First-principles data

According to RPBE ΔSCF on r²SCAN+rVV10 geometries, a surface Ru atom (bonded to 3 H and 9 Ru, and to Si of the adsorbate; 0.3 Å above the adsorbate-free surface's top heavy atom; one of 2 alike) beside reacted SiH2(NEt2)2 (turned into C8H23N2Si (with H from the slab, on Ru)) on Ru(0001) with one fcc-bound H atom per top-layer Ru atom (θ = 0.63 nm⁻²) (remark: its lab check passed, but had no case like this; other products may be lower) has a Ru 3d5/2 binding energy (referenced to the Fermi level, calibrated to one measured line) of 279.98 eV and a Ru 3d5/2 binding energy shift relative to the substrate peak of -0.02 eV.